DFT results

Crystal, Space group, Method, Result
Na2Ca2SiTe, R-3m, hybrid DFT (HSE06), calculated energy band gap 1.36 eV
Nb2HfCa2RbCsO10, P21, DFT (r2SCAN), mass per unit volume 5.47 g/cc; E_hull (compound itself excluded from the hull) 4 meV per atom; cohesive energy (E_coh) 6.20 eV/atom
Re2MgN4, P63/mmc, DFT (r2SCAN), mass per unit volume 9.42 g/cc; E_hull (compound itself excluded from the hull) 94 meV per atom; cohesive energy (E_coh) 5.59 eV/atom
Zr6Hf6Mg2CaLi18N24, C2/m, hybrid DFT (HSE06), calculated band gap including spin-orbit coupling 2.48 eV